First-principles data

amorphous-phase InGaZnO4, O atom (bonded to 1 In, 1 Ga and 1 Zn; 2.98 Å from the defect) at an O vacancy holding one H (charge +1; as H on metal; the missing O was bonded to 1 In, 1 Ga and 1 Zn; nearest metals Zn at 2.0 Å, Ga at 2.0 Å, In at 2.5 Å, Ga at 2.7 Å and Ga at 3.1 Å)
functional: HSE06 on r2SCAN geometries
remark: such values missed their lab check; a learned potential made the glass
nuclear quadrupole coupling constant C_Q of ¹⁷O: -3.89 MHz

amorphous Ga-Zn-O with Ga:Zn = 5:1, O atom (bonded to 3 Ga at 1.84 to 2.02 Å), melt-quench model no. 2, without defects
functional: r2SCAN meta-GGA
remark: such values missed their lab check; a learned potential made the glass
nuclear quadrupole coupling constant C_Q of ¹⁷O: 5.67 MHz
EFG asymmetry parameter η: 0.14

amorphous-phase In2O3, O atom (bonded to 4 In; 3.43 Å from the defect) at an O vacancy (charge +2; the missing O was bonded to 4 In; nearest metals In at 2.0 Å, In at 2.4 Å, In at 2.5 Å, In at 2.7 Å and In at 3.2 Å)
functional: LAK on r2SCAN geometries
remark: such values missed their lab check; a learned potential made the glass; includes a lasting rearrangement of the glass
nuclear quadrupole coupling constant C_Q of ¹⁷O: -2.18 MHz

amorphous Ga-Zn oxide (Ga:Zn = 2:1), O atom (bonded to 1 Ga and 3 Zn; 3.87 Å from the defect) at an O vacancy holding two H (charge +2; as one H on metal and a hydroxyl; the missing O was bonded to 3 Ga; nearest metals Ga at 1.6 Å, Ga at 2.0 Å, Ga at 2.7 Å, Ga at 3.4 Å and Ga at 3.4 Å)
functional: r2SCAN meta-GGA
remark: such values missed their lab check; a learned potential made the glass; includes a lasting rearrangement of the glass
nuclear quadrupole coupling constant C_Q of ¹⁷O: 4.78 MHz
EFG asymmetry parameter η: 0.62

amorphous oxide with a metal composition of In:Ga:Zn = 4:2:3, O atom (bonded to 1 Ga and 2 Zn; 3.77 Å from the defect) at interstitial H (charge +1; as a hydroxyl; nearest metals Zn at 2.2 Å, Zn at 2.6 Å, In at 2.6 Å, In at 2.7 Å and In at 2.8 Å)
functional: HSE06 on r2SCAN geometries
remark: such values missed their lab check; a learned potential made the glass
nuclear quadrupole coupling constant C_Q of ¹⁷O: 3.64 MHz

amorphous oxide with a metal composition of In:Ga:Zn = 3:1:1, O atom (bonded to 2 In and 1 Ga; 3.94 Å from the defect) at interstitial H (charge +1; as a hydroxyl; nearest metals In at 2.6 Å, Zn at 2.7 Å, In at 2.7 Å, Ga at 2.7 Å and In at 2.8 Å)
functional: HSE06 on r2SCAN geometries
remark: such values missed their lab check; a learned potential made the glass
nuclear quadrupole coupling constant C_Q of ¹⁷O: 5.60 MHz

amorphous In-Zn-O with In:Zn = 5:1, O atom (bonded to 3 In at 2.05 to 2.18 Å), melt-quench model no. 2, without defects
functional: r2SCAN meta-GGA
remark: such values missed their lab check; a learned potential made the glass
nuclear quadrupole coupling constant C_Q of ¹⁷O: 4.24 MHz
EFG asymmetry parameter η: 0.06

amorphous oxide with a metal composition of In:Ga:Zn = 1:1:2, O atom (bonded to 1 In and 3 Zn at 1.85 to 2.24 Å), melt-quench model no. 1, without defects
functional: r2SCAN with semicore states
remark: such values missed their lab check; a learned potential made the glass; the sign means little, as η is near 1
nuclear quadrupole coupling constant C_Q of ¹⁷O: -2.40 MHz

amorphous Ga-Zn oxide (Ga:Zn = 1:5), O atom (bonded to 1 Ga and 3 Zn; 2.80 Å from the defect) at an O vacancy (charge +2; the missing O was bonded to 1 Ga and 3 Zn; nearest metals Zn at 2.1 Å, Zn at 2.2 Å, Zn at 2.3 Å, Ga at 2.4 Å and Zn at 3.5 Å)
functional: HSE06 on r2SCAN geometries
remark: such values missed their lab check; a learned potential made the glass; includes a lasting rearrangement of the glass; the sign means little, as η is near 1
nuclear quadrupole coupling constant C_Q of ¹⁷O: 3.63 MHz

amorphous oxide with a metal composition of In:Ga:Zn = 1:1:4, O atom (bonded to 1 In and 3 Zn at 1.97 to 2.16 Å), melt-quench model no. 3, without defects
functional: r2SCAN with semicore states
remark: such values missed their lab check; a learned potential made the glass
nuclear quadrupole coupling constant C_Q of ¹⁷O: 2.19 MHz